Simulation summary

crystal & symmetry & case & method & volume per atom [Å^3/atom] \\
\hline
CuIr2Ba & R3m & -1.2% equibiaxial strain in (0001) & DFT (r2SCAN) & 22.3 \\